Simulation summary

Formula; Space group; System; Functional; Remark; Result
amorphous HfO2 between Ti3AlC(001) electrodes; -; mean line of the regular Ti atoms inside the electrode in a stack; r2SCAN ΔSCF; one small model of the interface; Fermi-level-referenced Ti 2p3/2 binding energy (calibrated with one measured line) 454.23 eV
ruthenium replacing one aluminum atom in the outermost layer of the (111) surface of Al3Sc terminated by aluminum and scandium; -; Ru displaced from the lattice site after relaxation; BEEF-vdW on rescaled rev-vdW-DF2 geometries; the same calculation in rev-vdW-DF2 missed its lab check on pure metals; "substitutional formation energy E_form (Ru supplied by solid ruthenium, Al removed to solid aluminum) 0.20 eV; seg. energy (ref. like site at depth 4.9 Å, negative favors this site) 0.38 eV"
rhombohedral BaTiO3; R3m, rhombohedral; interstitial aluminum atom; DD-RSH-CAM; "a lower state may be missing; this method missed its lab check"; "ε(3+/2+) − Ev 3.67 eV; Ec − ε(3+/2+) 1.63 eV"
MoPt; Pmma; r2SCAN structure, axes b < a < c; r2SCAN + Boltzmann transport with a constant mean free path; "this method missed its lab check; so anisotropic that a polycrystal's value can lie far from the mean"; "ordinary RH at 295 K (H ∥ a, low-field limit, negative if electron-like) 1.58 ×10⁻¹⁰ m³/C; ordinary Hall effect (OHE) coefficient in a weak b-axis magnetic field at 295 K (negative for electrons) 2.10 ×10⁻¹⁰ m³/C; RH (ordinary, B → 0, B ∥ c, T = 295 K, negative if electron-like) 0.599 ×10⁻¹⁰ m³/C; ordinary Hall coefficient R0 in the weak-field limit at 295 K, averaged over directions (negative for electron-like carriers) 1.43 ×10⁻¹⁰ m³/C"
the reaction WBr5* + BH2* → WBr4* + BH2Br* on W(110); -; -; optB88-vdW//rev-vdW-DF2; "the same calculation in rev-vdW-DF2 missed its lab check; only an estimate, as no saddle converged"; barrier height from the separately adsorbed reactants 0.19 eV
dissociative (e,2e) ionization of gas-phase GeCl2(NH3) to NH3⁺ and neutral GeCl2; -; -; PBE0-D3(BJ)//ωB97X-D3(BJ); not checked against measurements; thermochemical reaction threshold ΔE(0 K) 10.90 eV
PH3 adsorbed on amorphous SiO2 with 2.1 OSiMe3 and 2.1 OH per nm²; -; coverage 0.69 per nm², intact; r2SCAN+rVV10; "not checked against measurements; one small patch, and a learned potential made the glass; the surface is metastable, as it has a lower form"; adsorption energy, defined as E(adsorbate/surface) − E(surface) − E(free adsorbate) -0.27 eV
Σ13(320)[001] STGB in bcc Ta; -; -; DFT (PBEsol); not checked against measurements; work of separation (W_sep) 4.23 J/m2
gas-phase silylation reaction VOCl3 + Si2H6 → VO(SiH3)Cl2 + SiH3Cl; -; -; ωB97X-D3(BJ); -; "r_Si–Cl (new bond in product 2) 2.05 Å; second-product Mayer bond order for the newly created Si–Cl bond 1.13; Hirshfeld charge of the silicon atom in the second product 0.34 e"
Al0.67Sc0.33N (wurtzite), Zn content 8.33% and Hf content 8.33% of cation sites; -; stress-free, Al24Sc16Hf4Zn4N48 SQS supercell, one configuration; r2SCAN+rVV10; -; "static dielectric tensor component ε11 = ε22 at constant strain (3 ∥ c) 10.12; εzz (static, z ∥ c) at constant strain 15.92"
adsorbate-free (100) surface of Si0.5Ge0.5 with p(2×2)-ordered tilted dimers; -; "C atom (in C4H10Al; bonded to 2 H, C and Al; one of 2 alike) of reacted AlEt3 (split into C4H10Al (on Ge) and C2H5 (on Si)), surface coverage 0.82 nm⁻²"; r2SCAN+rVV10; "one random arrangement of the alloy; other products may be lower"; "bond distance R(C–H) 1.10 Å; C–C bond length 1.53 Å; bond distance R(C–Al) 1.96 Å; z coordinate relative to the highest non-hydrogen atom of the slab without adsorbate 1.9 Å"
pristine TiN(100); -; "reaction Mo(PhEt)2 → Mo(PhEt)* + PhEt* (Mo(PhEt)2 = bis(ethylbenzene)molybdenum) at a full inhibitor layer of acetylacetone (enol) (bound by Hacac → C5H7O2* + ½ H2; 3.4 per nm²), less one molecule per cell,, 1.78 nm² surface unit cell"; optB88-vdW//r2SCAN+rVV10; "not checked against measurements; from a constrained structure, not a true saddle; its electronic state is in doubt"; activation barrier from the adsorbed state 5.49 eV
ZrO2; P42/nmc; interstitial Si, in the growth that favours it most, with chemical potentials relative to the elements of -0.1 eV for Si; r2SCAN with HSE06 band edges; "a lower state may be missing; an unsure finite-size correction; not checked against measurements"; "formation energy at the VBM for charge state +4 -12.35 eV; formation energy (EF = Eg/2) -0.93 eV"
amorphous InGaZnO4; -; O atom (neighbours Ga at 1.86 Å (which has 5 O), Zn at 2.13 Å (5 O), In at 2.23 Å (6 O), In at 2.34 Å (6 O)), defect-free, quenched sample 6, 1 eV broadening, energy scale calibrated to ZnO's measured peak; LAK with a full core hole on r2SCAN geometries; "not checked against measurements; a learned potential made the glass"; "O K-edge absorption cross section at the 1st of 3 peaks 1.29 Mb; oxygen K-edge photoabsorption cross section at peak 2 of 3 0.51 Mb; absolute height of the 3rd of 3 oxygen K-edge absorption peaks 0.46 Mb"
Ti at the Σ7 (321)[-111] symmetric tilt grain boundary in bcc Mo; -; substituting for Mo, 5.38 solute atoms per nm²; r2SCAN + Landauer transport; "this method missed its lab check on pure metals' clean boundaries; the solute hardly binds there; the solute's site lies off the boundary plane; the solute changed the boundary's structure; may not be converged"; "ΔγGB (specific resistance change from the clean GB) 0.149 fΩ m²; specific resistance (resistance × area) 0.915 fΩ m²; average probability of electron reflection 52.2 %; area-normalised Landauer conductance, G/A 0.5700 ×10¹⁵ S/m²"
C_Al defect 4.3 Å beneath the Al/Rh-terminated (110) surface of RhAl; -; C displaced from the lattice site after relaxation; rev-vdW-DF2; this method missed its lab check on pure metals; ΔE_sub for C replacing Al, with μ(C) = E(CH4, gas) − 2 E(H2, gas) and μ(Al) = E(solid Al) per atom 6.27 eV
Ru in place of one Ni atom 1.7 Å below the ferromagnetic Ni(100) surface; -; -; RPBE on rescaled rev-vdW-DF2 geometries; the same calculation in rev-vdW-DF2 missed its lab check on pure metals; "formation energy of substitutional Ru on the Ni site, referenced to solid Ru and ferromagnetic solid Ni 0.38 eV; seg. energy (ref. like site at depth 5.2 Å, negative favors this site) -0.06 eV"
a-In–Ga–Zn–O with cation ratio In:Ga:Zn = 1:2:1; -; "O atom (bonded to 2 Ga and 1 Zn; 2.94 Å from the defect) at an O vacancy (charge 0; the missing O was bonded to 3 Ga; nearest metals Ga at 1.5 Å, Ga at 1.7 Å, Ga at 2.6 Å, Ga at 3.4 Å and Zn at 3.4 Å)"; r2SCAN meta-GGA; "not checked against measurements; a learned potential made the glass; with the core hole its sign may differ"; "initial-state O 1s binding energy relative to the average for oxygen in the defect-free film 0.28 eV; initial-state O 1s core-level binding energy shift relative to the same atom in the defect-free structure -0.21 eV"
gas-phase dissociative electron attachment e⁻ + CoMe → Co + CH3⁻; -; -; PBE0-D3(BJ)//ωB97X-D3(BJ); "not checked against measurements; the double hybrid and the other functionals disagree"; thermochemical reaction threshold ΔE(0 K) 2.42 eV
single Zn atom on free-standing monolayer 1H-WS2 with one S of the top layer substituted by O; -; -; HSE06+rVV10 on r2SCAN+rVV10 geometries; the same calculation in r2SCAN+rVV10 missed its lab check; "binding energy at the global-minimum site with respect to the free atom, positive if bound 0.30 eV; transition-state energy for penetration relative to the free atom 5.87 eV; energy relative to an adatom on the pristine sheet at its deepest site -0.11 eV; energy of the penetration transition state referenced to the adatom on the pristine sheet 6.06 eV"
elementary step AlHCl2* + * → AlCl2* + H* on Ru(0001); -; -; optB88-vdW//rev-vdW-DF2; this method puts whole depositions too far uphill; reaction energy relative to isolated adsorbed species, without coadsorbate interactions 0.06 eV
gas-phase reaction ZnMe2 + H2S → ZnMe(SH) + CH4; -; -; transition-state theory on r2SCAN-D4//PBE0-D3(BJ); "not checked against measurements; the barrier from the reactants' complex may be much higher"; "log10 of the rate per molecule in s⁻¹ at a co-reactant partial pressure of 100 Pa and 200 °C -3.1; log10 of the rate per molecule in s⁻¹ at a co-reactant partial pressure of 100 Pa and 300 °C -1.9; log10 of the rate per molecule in s⁻¹ at a co-reactant partial pressure of 100 Pa and 400 °C -1.0"
4H-SiC; -; vacancy on the carbon sublattice neighboring a vacancy on the carbon sublattice, C_k–C_k site pair, M(q = 0) = 0 μ_B, M(q = -1) = 1 μ_B; HISS; such values missed their lab check; "emission linewidth at 0 K for electron capture by the 0 charge state 0.35 eV; luminescence band width at 0 K for capture of a hole by the defect with charge -1 0.39 eV"
aqueous reaction of water with the SnO2 model cluster Sn(OH)2F-OSn(OH)3 that breaks the Sn–O bond; -; extra explicit H2O: 3, medium: pure water, reaction: hydrolysis; LC-ωPBE-D3(BJ)/SMD//B3LYP-D4; "this method missed its lab check; includes the metal's uptake of water; the metal may hold too few waters; forms with a further bridge, which can be much lower, were left out"; "Gibbs free energy of the reactant complex relative to the separated reactants at 25 °C -106.7 kJ mol⁻¹; Gibbs energy of the activated complex for tin–oxygen bond rupture minus that of the isolated reactants at 25 °C -63.1 kJ mol⁻¹; relative Gibbs energy of the post-reaction complex (25 °C, separated reactants as zero) -78.1 kJ mol⁻¹"
gas-phase ion-pair formation e⁻ + GaMe(OtBu) → GaMe⁺ + OtBu⁻ + e⁻; -; -; ωB97M-V//ωB97X-D3(BJ); not checked against measurements; thermochemical reaction threshold ΔE(0 K) 8.35 eV
amorphous ternary oxide containing indium and gallium in a mole ratio of 3 to 1; -; O atom (bonded to 1 In and 2 Ga at 1.81 to 2.14 Å), pristine, quenched model 3; HSE06 on r2SCAN geometries; "such values missed their lab check; a learned potential made the glass"; ¹⁷O quadrupole coupling C_Q (eQV_zz/h) 4.24 MHz
Pca2₁ ZrO2 with Ba on 6.25% and W on 6.25% of the cation sites; -; σ = 0, Zr28Ba2W2O64 SQS (one configuration), monodomain, direction 1 = longest axis, direction 3 = +P defined from the fluorite structure; r2SCAN meta-GGA; "not checked against measurements; the polar phase is strongly distorted"; "piezoelectric coefficient e31 -5.11 C m⁻²; piezoelectric coefficient e32 -2.90 C m⁻²; piezoelectric coefficient e15 -0.50 C m⁻²; piezoelectric coefficient e24 1.82 C m⁻²"
ZnO; P6_3mc, hexagonal; shear displacement of 1/3[-12-10] across the (10-10) slip plane, d = 1.87 Å between the atomic planes on either side of the cut; HSE06 on r2SCAN geometries; not checked against measurements; unstable stacking-fault energy, relaxed only along the normal 1212 mJ/m²
the reaction Ti(CH3C(CH3)O)* → Ti* + CH3C(CH3)O* on Al-terminated Al3Ti(110); -; -; r2SCAN+rVV10//rev-vdW-DF2; "the same calculation in rev-vdW-DF2 missed its lab check; may include the slab's own magnetism"; Ea from the adsorbed reactant 1.54 eV
Ti2PbC; P63/mmc; (10-11) top surface, current along [-12-10], single crystal with fully diffuse surfaces; r2SCAN + a Boltzmann size-effect model; "not checked against measurements; its bulk resistivity comes from a calculation that missed its lab check"; "resistivity at 295 K for a film thickness of 5 nm 25.0 μΩ-cm; resistivity at 295 K for a film thickness of 10 nm 19.8 μΩ-cm; resistivity at 295 K for a film thickness of 20 nm 17.1 μΩ-cm"
clean GaN(10-10) surface; -; reaction Si (adatom) + Ga (top layer) → Si (top layer) + Ga (adatom) (an adatom's exchange into the top layer), surface cell area 1.32 nm²; rev-vdW-DF2//r2SCAN+rVV10; not checked against measurements; "reaction barrier 0.81 eV; reverse reaction barrier 2.48 eV"
diamond cubic Si; Fd-3m; Ga on Si's site next to In on Si's site, charge -1, spin 1/2, about C3v symmetry, nucleus: Si with 4 Si at 2.35 to 2.36 Å, 3.65 Å from the atom with the most spin, mean of 3 alike; DD-PBE0 on HSE06 geometries; the isotropic part lacks core polarization; "²⁹Si Fermi contact term -23.2 MHz; anisotropic HF interaction constant b for ²⁹Si (defined by A∥ = a + 2b) -3.89 MHz"